Relaxed structures from a DFT study of the ligand transfer F* + SnCl4 → Cl* + SnFCl3, which hands Cl to a top In atom (originally bonded to 3 O and 3 F) on fluorinated bixbyite In2O3(111), with 3.4 F per nm²

They can include metastable forms and reference structures, such as a clean host or a free molecule. Learned potentials proposed many of the starting structures, and made any amorphous part.

A slab (Cl4F12In48O66Sn), relaxed in r2SCAN+rVV10 with the first 43 atoms held:
131
Lattice="14.3236 0 0 -7.1618 12.4046 0 0 0 27.5" pbc="T T F"
F 4.151 0.143 6.001
F 12.12 3.526 6
F 5.206 8.733 6
F -0.077 6.39 6.285
F 1.662 9.144 6.285
F -1.592 9.274 6.285
O 3.451 6.006 6.653
O -3.689 6.41 6.653
O 0.23 12.391 6.653
O 8.844 3.03 6.839
O 5.36 3.228 6.839
O 7.274 6.145 6.839
O 10.521 0.148 6.889
O 2.026 3.216 6.889
O 8.93 9.039 6.889
In -1.907 5.341 7.19
In 3.485 8.084 7.189
In -1.586 11.382 7.19
In 3.672 1.929 7.34
In 7.034 1.99 7.258
In 10.812 2.217 7.339
In 9.079 5.097 7.258
In 5.366 5.315 7.258
In 6.993 8.256 7.339
In -0.003 8.269 7.433
In 1.715 5.209 7.535
In -3.512 8.311 7.535
In 1.789 11.287 7.535
In 0.351 2.24 7.654
In -5.401 10.977 7.653
In 5.042 11.591 7.654
O 1.878 0.639 7.798
O 12.827 1.309 7.797
O 6.772 10.455 7.797
O -0.246 4.362 8.107
O 3.502 10.012 8.106
O -3.265 10.432 8.107
O 5.278 0.785 8.201
O 11.001 4.179 8.202
O 5.2 7.438 8.201
O -1.668 7.31 8.318
O 1.661 7.307 8.317
O -0.001 10.191 8.318
O 7.313 2.268 9.319
O 5.483 4.964 9.336
O 8.751 5.257 9.353
O 10.546 1.838 9.514
O 3.486 2.362 9.526
O 7.465 8.218 9.564
O 1.916 4.897 9.72
O -3.919 8.278 9.716
O 1.962 11.628 9.697
O 0.297 2.032 9.82
O -5.556 11.126 9.827
O 5.257 11.646 9.822
In 2.063 0.87 10.128
In 12.539 1.35 10.113
In 6.878 10.191 10.143
In 5.42 1.302 10.206
In 10.495 4.047 10.202
In 5.585 7.077 10.21
In -0.004 4.155 10.333
In -3.569 10.317 10.343
In 3.563 10.332 10.307
In 8.747 1.187 10.43
In 7.187 4.154 10.375
In -2.073 7.344 10.396
In 3.836 4.235 10.454
In 1.775 6.926 10.496
In 0.252 10.456 10.493
In 8.905 7.013 10.579
O 1.892 9.021 10.782
O -1.925 3.384 10.892
O -0.351 6.274 10.919
O 5.181 9.049 10.924
O -1.614 9.383 10.936
O -3.265 12.371 10.892
O 6.87 0.032 11.07
O 3.786 6.424 11.107
O 10.841 5.953 11.163
O 5.621 3.059 11.375
O 8.903 3.311 11.36
O 7.049 6.082 11.41
O 12.628 0.929 12.246
O 1.653 0.992 12.252
O 7.161 10.488 12.284
O 9.106 0.826 12.433
O 3.353 4.085 12.448
O 0.296 3.906 12.497
O -3.905 10.232 12.505
O 3.605 10.656 12.502
O 9.15 7.484 12.682
O 1.529 6.967 12.756
O 0.375 10.233 12.767
In 2.085 9.089 12.991
In 14.304 0.024 13.12
In -1.689 2.969 13.056
In 5.334 9.413 13.091
In -1.759 9.738 13.124
In -3.696 12.379 13.073
In -0.238 5.947 13.165
In 7.317 0.01 13.298
In 3.515 6.059 13.308
In 10.605 6.074 13.35
In 10.814 0.158 13.44
In 1.916 2.922 13.421
In 8.932 2.874 13.437
In 5.235 3.161 13.458
In 7.245 6.286 13.509
In 8.697 9.387 13.452
O -2 4.936 13.57
O -1.798 11.748 13.637
O -2.067 7.673 13.664
O 3.78 8.139 13.748
O 8.842 4.943 13.809
O 7.028 2.093 13.864
O 5.449 5.237 13.884
O 3.649 1.859 14.005
O 10.879 2.219 13.983
O 6.9 8.32 13.972
F -0.003 1.889 14.284
F 5.484 11.5 14.289
F -5.606 11.558 14.282
F 2.185 4.758 14.597
F 1.937 11.905 14.615
F -0.984 9.498 15.199
Cl -4.114 9.352 15.562
Cl 0.035 6.503 15.694
Sn -2.012 7.86 15.762
Cl 10.721 6.056 16.022
Cl -1.819 8.385 18.013

A slab (ClF11In48O66), relaxed in r2SCAN+rVV10 with the first 43 atoms held:
126
Lattice="14.3236 0 0 -7.1618 12.4046 0 0 0 27.5" pbc="T T F"
F 4.151 0.143 6.001
F 12.12 3.526 6
F 5.206 8.733 6
F -0.077 6.39 6.285
F 1.662 9.144 6.285
F -1.592 9.274 6.285
O 3.451 6.006 6.653
O -3.689 6.41 6.653
O 0.23 12.391 6.653
O 8.844 3.03 6.839
O 5.36 3.228 6.839
O 7.274 6.145 6.839
O 10.521 0.148 6.889
O 2.026 3.216 6.889
O 8.93 9.039 6.889
In -1.907 5.341 7.19
In 3.485 8.084 7.189
In -1.586 11.382 7.19
In 3.672 1.929 7.34
In 7.034 1.99 7.258
In 10.812 2.217 7.339
In 9.079 5.097 7.258
In 5.366 5.315 7.258
In 6.993 8.256 7.339
In -0.003 8.269 7.433
In 1.715 5.209 7.535
In -3.512 8.311 7.535
In 1.789 11.287 7.535
In 0.351 2.24 7.654
In -5.401 10.977 7.653
In 5.042 11.591 7.654
O 1.878 0.639 7.798
O 12.827 1.309 7.797
O 6.772 10.455 7.797
O -0.246 4.362 8.107
O 3.502 10.012 8.106
O -3.265 10.432 8.107
O 5.278 0.785 8.201
O 11.001 4.179 8.202
O 5.2 7.438 8.201
O -1.668 7.31 8.318
O 1.661 7.307 8.317
O -0.001 10.191 8.318
O 7.311 2.246 9.328
O 5.447 4.947 9.328
O 8.719 5.21 9.328
O 10.556 1.843 9.539
O 3.479 2.34 9.533
O 7.444 8.221 9.538
O 1.934 4.873 9.706
O -3.912 8.288 9.704
O 1.971 11.646 9.708
O 0.29 2.019 9.835
O -5.563 11.137 9.836
O 5.263 11.648 9.836
In 2.06 0.868 10.15
In 5.417 1.287 10.208
In 12.539 1.345 10.168
In 10.498 4.049 10.209
In 5.563 7.063 10.206
In 6.882 10.186 10.163
In -0.001 4.137 10.311
In -3.579 10.332 10.309
In 3.576 10.343 10.318
In 7.158 4.134 10.365
In 8.756 1.206 10.462
In 3.822 4.216 10.461
In 1.782 6.923 10.47
In 8.899 6.982 10.461
In -2.062 7.396 10.469
In 0.273 10.489 10.471
O -0.297 6.249 10.784
O 1.901 9.028 10.789
O -1.603 9.532 10.784
O -1.927 3.387 10.938
O 5.182 9.037 10.935
O -3.263 12.373 10.931
O 6.873 0.046 11.124
O 10.845 5.93 11.124
O 3.76 6.424 11.124
O 5.595 3.044 11.376
O 8.883 3.33 11.376
O 6.995 6.032 11.378
O 12.653 0.942 12.326
O 1.668 0.977 12.292
O 7.151 10.492 12.319
O 9.109 0.849 12.464
O 0.256 3.938 12.509
O 3.328 4.08 12.462
O 9.033 7.48 12.459
O -3.885 10.207 12.501
O 3.643 10.67 12.529
O 1.485 6.974 12.819
O -1.872 7.627 12.822
O 0.376 10.209 12.819
In -0.352 6.033 12.97
In 2.109 9.089 12.973
In -1.766 9.689 12.969
In -1.707 3.062 13.104
In 5.361 9.358 13.098
In -3.662 12.349 13.101
In 0.029 0.02 13.177
In 7.315 0.016 13.322
In 3.496 6.045 13.32
In 10.648 6.347 13.32
In 1.899 2.933 13.445
In 8.748 9.295 13.438
In 10.798 0.201 13.468
In 8.945 2.97 13.457
In 5.235 3.167 13.458
In 7.281 6.274 13.459
O 3.781 8.117 13.75
O -1.781 11.621 13.749
O -2.02 5.058 13.75
O 7.046 2.122 13.871
O 8.962 5.059 13.877
O 5.46 5.237 13.872
O 3.668 1.845 14.003
O 10.873 2.283 13.993
O 6.932 8.289 14.001
F 0.082 1.929 14.328
F -5.489 11.425 14.309
F 2.178 4.762 14.639
F -4.134 8.148 14.636
F 1.892 11.933 14.648
Cl 5.508 11.496 14.955

A slab (Cl4F12In48O66Sn), relaxed in r2SCAN+rVV10 with the first 43 atoms held:
131
Lattice="14.3236 0 0 -7.1618 12.4046 0 0 0 27.5" pbc="T T F"
F 4.151 0.143 6.001
F 12.12 3.526 6
F 5.206 8.733 6
F -0.077 6.39 6.285
F 1.662 9.144 6.285
F -1.592 9.274 6.285
O 3.451 6.006 6.653
O -3.689 6.41 6.653
O 0.23 12.391 6.653
O 8.844 3.03 6.839
O 5.36 3.228 6.839
O 7.274 6.145 6.839
O 10.521 0.148 6.889
O 2.026 3.216 6.889
O 8.93 9.039 6.889
In -1.907 5.341 7.19
In 3.485 8.084 7.189
In -1.586 11.382 7.19
In 3.672 1.929 7.34
In 7.034 1.99 7.258
In 10.812 2.217 7.339
In 9.079 5.097 7.258
In 5.366 5.315 7.258
In 6.993 8.256 7.339
In -0.003 8.269 7.433
In 1.715 5.209 7.535
In -3.512 8.311 7.535
In 1.789 11.287 7.535
In 0.351 2.24 7.654
In -5.401 10.977 7.653
In 5.042 11.591 7.654
O 1.878 0.639 7.798
O 12.827 1.309 7.797
O 6.772 10.455 7.797
O -0.246 4.362 8.107
O 3.502 10.012 8.106
O -3.265 10.432 8.107
O 5.278 0.785 8.201
O 11.001 4.179 8.202
O 5.2 7.438 8.201
O -1.668 7.31 8.318
O 1.661 7.307 8.317
O -0.001 10.191 8.318
O 7.291 2.275 9.326
O 5.468 4.96 9.342
O 8.751 5.265 9.354
O 10.53 1.835 9.506
O 3.482 2.37 9.544
O 7.479 8.22 9.563
O 1.931 4.895 9.721
O -3.895 8.27 9.724
O 1.956 11.623 9.7
O 0.288 2.025 9.806
O -5.554 11.119 9.824
O 5.254 11.646 9.819
In 2.056 0.866 10.112
In 12.53 1.353 10.105
In 6.879 10.195 10.139
In 5.409 1.306 10.209
In 10.478 4.054 10.2
In 5.619 7.085 10.194
In -0.027 4.17 10.303
In -3.567 10.307 10.347
In 3.56 10.33 10.306
In 8.738 1.189 10.425
In 7.172 4.161 10.373
In -2.033 7.328 10.417
In 3.821 4.237 10.503
In 1.76 6.923 10.497
In 0.246 10.457 10.5
In 8.927 7.015 10.588
O 1.884 9.019 10.802
O -1.953 3.386 10.872
O -0.306 6.271 10.943
O 5.185 9.053 10.924
O -3.27 12.365 10.875
O -1.609 9.383 10.951
O 6.871 0.039 11.067
O 3.81 6.445 11.069
O 10.861 5.951 11.181
O 5.572 3.079 11.39
O 8.881 3.317 11.353
O 7.056 6.081 11.411
O 12.616 0.93 12.235
O 1.653 0.981 12.232
O 7.17 10.502 12.279
O 9.1 0.846 12.432
O 0.295 3.792 12.378
O -3.913 10.248 12.519
O 3.596 10.675 12.49
O 3.325 4.189 12.569
O 9.154 7.486 12.682
O 1.624 6.94 12.78
O 0.366 10.235 12.801
In -1.694 2.988 13.027
In 2.082 9.104 13.004
In 14.296 0.032 13.11
In 5.354 9.463 13.086
In -1.775 9.766 13.138
In -3.704 12.386 13.057
In 3.673 6.186 13.213
In 7.32 0.032 13.3
In 0.022 5.741 13.337
In 10.814 0.178 13.427
In 1.89 2.871 13.394
In 8.94 2.9 13.433
In 10.686 6.107 13.372
In 5.241 3.184 13.48
In 7.32 6.311 13.505
In 8.702 9.391 13.468
O -1.881 4.974 13.59
O -1.797 11.795 13.596
O 8.914 4.965 13.807
O -2.261 7.796 13.768
O 3.807 8.208 13.774
O 7.035 2.125 13.866
O 5.505 5.27 13.886
O 3.651 1.875 13.979
O 10.885 2.244 13.965
O 6.895 8.33 13.956
F -0.027 1.872 14.271
F 5.478 11.5 14.282
F -5.599 11.601 14.273
F 1.497 4.583 14.594
F 1.942 11.93 14.614
F -1.237 9.688 15.281
Cl 0.055 6.886 15.694
Cl -4.384 9.291 15.694
Sn -2.154 7.977 15.821
Cl 10.791 6.003 16.064
Cl -1.984 8.471 18.08

A slab (Cl4F12In48O66Sn), relaxed in r2SCAN+rVV10 with the first 43 atoms held:
131
Lattice="14.3236 0 0 -7.1618 12.4046 0 0 0 27.5" pbc="T T F"
F 4.151 0.143 6.001
F 12.12 3.526 6
F 5.206 8.733 6
F -0.077 6.39 6.285
F 1.662 9.144 6.285
F -1.592 9.274 6.285
O 3.451 6.006 6.653
O -3.689 6.41 6.653
O 0.23 12.391 6.653
O 8.844 3.03 6.839
O 5.36 3.228 6.839
O 7.274 6.145 6.839
O 10.521 0.148 6.889
O 2.026 3.216 6.889
O 8.93 9.039 6.889
In -1.907 5.341 7.19
In 3.485 8.084 7.189
In -1.586 11.382 7.19
In 3.672 1.929 7.34
In 7.034 1.99 7.258
In 10.812 2.217 7.339
In 9.079 5.097 7.258
In 5.366 5.315 7.258
In 6.993 8.256 7.339
In -0.003 8.269 7.433
In 1.715 5.209 7.535
In -3.512 8.311 7.535
In 1.789 11.287 7.535
In 0.351 2.24 7.654
In -5.401 10.977 7.653
In 5.042 11.591 7.654
O 1.878 0.639 7.798
O 12.827 1.309 7.797
O 6.772 10.455 7.797
O -0.246 4.362 8.107
O 3.502 10.012 8.106
O -3.265 10.432 8.107
O 5.278 0.785 8.201
O 11.001 4.179 8.202
O 5.2 7.438 8.201
O -1.668 7.31 8.318
O 1.661 7.307 8.317
O -0.001 10.191 8.318
O 7.32 2.236 9.333
O 5.451 4.945 9.325
O 8.711 5.186 9.332
O 3.475 2.341 9.532
O 7.441 8.216 9.535
O 10.553 1.828 9.551
O 1.945 4.874 9.696
O -3.915 8.292 9.706
O 1.964 11.649 9.724
O 0.306 2.03 9.822
O -5.553 11.134 9.845
O 5.26 11.649 9.835
In 12.562 1.365 10.107
In 2.068 0.864 10.153
In 5.392 1.31 10.2
In 10.493 4.036 10.207
In 5.568 7.055 10.205
In 6.884 10.181 10.166
In 0.007 4.154 10.301
In -3.57 10.331 10.34
In 3.574 10.331 10.307
In 7.157 4.117 10.373
In 8.759 1.194 10.508
In 3.824 4.225 10.466
In 1.786 6.922 10.465
In 8.897 6.974 10.455
In -2.071 7.395 10.475
In 0.262 10.485 10.474
O -0.289 6.256 10.768
O 1.913 9.023 10.773
O -1.615 9.547 10.812
O -1.916 3.395 10.915
O 5.178 9.034 10.931
O -3.256 12.374 10.979
O 6.862 0.086 11.106
O 10.817 5.913 11.11
O 3.762 6.431 11.124
O 5.571 3.059 11.373
O 8.896 3.257 11.383
O 6.998 6.016 11.378
O 12.715 0.971 12.245
O 1.655 0.994 12.276
O 7.137 10.483 12.313
O 9.014 7.496 12.442
O 0.273 3.97 12.489
O 3.323 4.107 12.465
O 3.643 10.685 12.534
O 9.114 0.736 12.59
O -3.85 10.212 12.572
O -1.908 7.583 12.733
O 0.369 10.274 12.713
O 1.473 6.994 12.808
In -0.361 6.062 12.97
In 2.065 9.095 12.955
In 0.035 0.019 13.146
In -1.66 3.108 13.082
In 5.36 9.346 13.092
In -1.743 9.631 13.055
In 7.208 0.109 13.234
In -3.728 12.342 13.152
In 10.982 0.261 13.282
In 3.484 6.069 13.328
In 10.644 6.342 13.31
In 1.892 2.958 13.442
In 8.966 2.995 13.478
In 5.209 3.2 13.473
In 7.279 6.286 13.459
In 8.769 9.28 13.488
O 3.754 8.147 13.735
O 7.049 2.198 13.755
O -2.013 5.065 13.753
O 10.912 2.292 13.915
O 8.961 5.065 13.858
O 5.449 5.27 13.869
O -1.814 11.678 13.889
O 3.641 1.858 13.966
O 6.93 8.298 14.016
F 0.04 1.955 14.284
F -5.578 11.45 14.275
F 2.161 4.788 14.627
F -4.17 8.029 14.636
Cl 5.463 11.568 14.935
F -1.074 9.434 15.067
F 0.553 11.729 15.154
Sn -1.334 11.301 16.002
Cl -3.61 10.731 16.301
Cl 5.667 1.186 16.559
Cl -0.304 10.429 17.892
